| Crystal | Symmetry | Method | ΔEf [eV per atom] | experiment |
|---|---|---|---|---|
| orthorhombic Sc₃Cu₄Ge₄ | Immm, orthorhombic | DFT (PBEsol) | -0.63 | - |
| orthorhombic Y₂Ge | Pnma, orthorhombic | r²SCAN+rVV10 | -0.78 | - |
| tetragonal TiTaSe | P4/nmm, tetragonal | optB86b-vdW | -0.77 | - |
| rhombohedral Cd₅Te₄S | R3m, rhombohedral | r²SCAN+rVV10 | -0.54 | - |
| hexagonal Pr₇Pt₃ | P6₃mc, hexagonal | DFT (r2SCAN) | -0.79 | - |
| orthorhombic Nb₁₂RhSn₃ | Pmmm, orthorhombic | DFT (r2SCAN) | -0.24 | - |
| MgB2O4 | C2/c | r²SCAN+rVV10 | -2.77 | - |
| hexagonal Nb₂Fe₃Ga | P6₃/mmc, hexagonal | DFT (r2SCAN) | -0.19 | - |
| orthorhombic Cu₂SiTe₂Se | Cmc2₁, orthorhombic | DFT (r2SCAN) | -0.16 | - |
| rhombohedral CaZr(BO₃)₂ | R-3, rhombohedral | rev-vdW-DF2 | -3.09 | - |
| tetragonal Ti₄Cd₃ | I4/mmm, tetragonal | DFT (r2SCAN) | -0.08 | - |
| monoclinic TaO₂F | C2/c, monoclinic | r²SCAN+U | -3.20 | - |
| Ba3InN | Amm2 | DFT (r2SCAN) | -0.54 | - |
| SrMg2Sb2 | P-3m1 | hybrid DFT (HSE06) | -0.90 | - |
| MgPt3Ga3 | R-3 | DFT (r2SCAN) | -0.72 | - |
| CsCl-type CoBe | - | DFT (r2SCAN) | -0.17 | - |
| monoclinic Ga₂Si₂O₇ | C2/c, monoclinic | DFT (r2SCAN) | -2.57 | - |
| triclinic CaZrTi₂O₇ | P-1, triclinic | r²SCAN+rVV10 | -3.56 | CaZrTi2O7 (zirconolite, C2/c): formation enthalpy = -3713.8 kJ/mol (298.15 K, oxide melt solution calorimetry) |
| tetragonal NiGeO₄ | I4₁md, tetragonal | r²SCAN+U | -1.24 | - |
| orthorhombic DyPt₂Si | Pnma, orthorhombic | DFT (r2SCAN) | -1.26 | - |
| TaNb4C4 | I4/m | DFT (r2SCAN) | -0.66 | - |
| Cu2GaAlO4 | P-3m1 | hybrid DFT (HSE06) | -1.80 | - |
| OsSn | P213 | DFT (r2SCAN) | 0.46 | - |
| rhombohedral Th₂Fe₁₇ | R-3m, rhombohedral | DFT (r2SCAN) | 0.01 | - |